First-principles data

With PBE0, we obtain for ZnCu₂SiTe₄ in #40 an E_onset (α = 10 μm⁻¹) of 2.455 eV, a reflectance at 589 nm of 30.38 %, an index of refraction at 589 nm of 3.453, an imaginary refractive index (589 nm) of 0.093, an index of refraction at 193 nm of 2.392 and an imaginary refractive index (193 nm) of 2.198.
With HLE17, we obtain for GeHfO₃ in #99 an E_onset (α = 10 μm⁻¹) of 4.128 eV, a reflectance at 589 nm of 15.96 %, an index of refraction at 589 nm of 2.330, an imaginary refractive index (589 nm) of 0.000, an index of refraction at 193 nm of 2.795 and an imaginary refractive index (193 nm) of 2.046.
Calculations on Bi₂Ba₂O₅ in #14 with HSE06 yield an E_onset (α = 10 μm⁻¹) of 3.986 eV, a reflectance at 589 nm of 14.81 %, an index of refraction at 589 nm of 2.251, an imaginary refractive index (589 nm) of 0.000, an index of refraction at 193 nm of 2.229 and an imaginary refractive index (193 nm) of 1.329.
With HSE06, we obtain for HfCaN₂ in #141 an E_onset (α = 10 μm⁻¹) of 2.632 eV, a reflectance at 589 nm of 24.99 %, an index of refraction at 589 nm of 2.961, an imaginary refractive index (589 nm) of 0.315, an index of refraction at 193 nm of 2.598 and an imaginary refractive index (193 nm) of 1.277.
With PBEsol, we obtain for BiYO₂Te in #11 an E_onset (α = 10 μm⁻¹) of 2.456 eV, a reflectance at 589 nm of 34.64 %, an index of refraction at 589 nm of 3.851, an imaginary refractive index (589 nm) of 0.191, an index of refraction at 193 nm of 1.457 and an imaginary refractive index (193 nm) of 1.983.
With mTASK, we obtain for Sn₂CaSe₃ in #164 an E_onset (α = 10 μm⁻¹) of 2.406 eV, a reflectance at 589 nm of 33.69 %, an index of refraction at 589 nm of 3.758, an imaginary refractive index (589 nm) of 0.170, an index of refraction at 193 nm of 1.009 and an imaginary refractive index (193 nm) of 1.753.
With HSE06, we obtain for Ge in P43212 an E_onset (α = 10 μm⁻¹) of 1.621 eV, a reflectance at 589 nm of 55.55 %, an index of refraction at 589 nm of 6.274, an imaginary refractive index (589 nm) of 1.886, an index of refraction at 193 nm of 0.993 and an imaginary refractive index (193 nm) of 2.699. As measured, Ge (diamond, Fd-3m) has a refractive index of 4 (300 K).
With revPBE0, we obtain for Pb₅Ge₃O₈ in #107 (remark: doubtful: the result may have an error that comes from the set-up or the analysis) an E_onset (α = 10 μm⁻¹) of 3.545 eV.